First-principles data

compound & space group & system & method & remark & result \\
\hline
Ti (titanium) & - & (11$\bar{2}$0)-oriented film, around 7 angstroms thick, outermost titanium swapped out for nickel & PBEsol & - & DOS within ~0.2 eV of E$_F$ 0.996 states/eV per atom \\
(100) LiYAlSi$_2$ surface & Imm2 & 6.0 Å thin film & PBEsol & doubtful: it includes the strain energy of another functional's geometry & surface energy per unit area 1.19 J/m2 \\
(001) orthorhombic lithium superoxide surface & - & 6.6 Å thin film & PBEsol & - & DOS within ~0.2 eV of E$_F$ 0.775 states/eV per atom \\
SrPd$_2$Ge$_2$ & I4/mmm & La replacing Sr, 1 of 5 replaced & r2SCAN & - & ΔE$_{sub}$ -0.68 eV \\
CsRbZrF$_6$ & P3m1 & - & PBEsol & - & formation energy from the elements -3.43 eV/atom \\
Mo$_2$S$_3$Se & C2/m & - & PBE+D3(BJ) & - & mean interlayer d-spacing 6.133 Å \\
LaNiSnH$_2$ & P6$_3$/mmc & - & r2SCAN & - & DOS within ~0.2 eV of E$_F$ 0.330 states/eV per atom \\
Si$_3$Ge & P$\bar{4}$m2 & - & LDA & - & computed electronic band gap 0.22 eV \\
Cu3AgSO & R3m & - & r2SCAN & - & formation energy from the elements -0.31 eV/atom \\
Hf$_4$C$_3$N & R$\bar{3}$m & O replacing C (site 2 of 2), 1 of 12 replaced & PBEsol & - & ΔE$_{sub}$ -3.83 eV \\
ZnCdSn$_2$O$_6$ & R3 & - & r2SCAN & - & longitudinal acoustic velocity (polycrystalline average) 5.605 km/s; shear sound speed (polycrystalline) 2.633 km/s; θ$_D$^el 383.8 K \\
1T-niobium disulfide & - & 2D form, thickness of 5 layers & PBE+D3(BJ) & - & ⟨d$_{NN}$⟩ 2.470 Å; out-of-plane distance between the outermost atoms 26.07 Å; mean interlayer d-spacing 5.739 Å \\
3R-MoSSe & R3m & 2D form, 1L & SevenNet-0+D3(BJ) (machine-learned potential) & - & formation energy from the elements -0.79 eV/atom \\
(10$\bar{1}$0) YAl$_2$N$_3$ surface & P$\bar{3}$m1 & 8.1 Å thin film & PBEsol & - & WF 4.13 eV \\
InGaSbAs & R3m & Cd replacing In, 1 of 7 replaced & SCAN & doubtful & DOS within ~0.4 eV of E$_F$ 0.147 states/eV per atom \\
ThRhAl & P-62m & - & r2SCAN & - & DOS within ~0.4 eV of E$_F$ 0.613 states/eV per atom \\